DFT results

cyclo[CCH(O)CH2CH2CCHCH2CH2]* → cyclo[CCCH2CH2CCH(O)CH2CH2]* + H* on Ir(100) | harmonic transition-state theory on RPBE//rev-vdW-DF2 | log10 of the forward rate constant in s⁻¹ (200 °C): 11.4 | log10 of the forward rate constant in s⁻¹ (300 °C): 11.7 | log10 of the forward rate constant in s⁻¹ (400 °C): 11.9 | log10 of the backward rate constant in s⁻¹ (300 °C, per site at unit coverages): 6.7
the reaction AlH3(N(CH3)3)* → AlH3* + N(CH3)3* on Rh(111) precovered with 1.3 hfac per nm², 1.57 nm² cell, hfac: hexafluoroacetylacetonate | harmonic transition-state theory on RPBE//rev-vdW-DF2 (remark: it may split as it lands; only an estimate, as no saddle converged; may be too fast, as any rise to the separated fragments isn't counted) | log10 of the forward rate constant in s⁻¹ (200 °C): -13.6 | log10 of the forward rate constant in s⁻¹ (300 °C): -8.7 | log10 of the forward rate constant in s⁻¹ (400 °C): -5.2
elementary step N2H4* ⟶ NH2NH* + H* on a Ru(10-15) surface precovered with 4-isopropyltoluene at 0.6 nm⁻², 1.69 nm² cell, cymene: p-cymene | harmonic transition-state theory on r²SCAN+rVV10//rev-vdW-DF2 (remark: the same calculation in rev-vdW-DF2 missed its lab check on clean surfaces' barriers; the search may have missed a lower arrangement of the layer) | log10 of the forward rate constant in s⁻¹ (200 °C): 8.1 | log10 of the forward rate constant in s⁻¹ (300 °C): 9.0 | log10 of the forward rate constant in s⁻¹ (400 °C): 9.6 | log10 of the backward rate constant in s⁻¹ (300 °C, per site at unit coverages): 3.2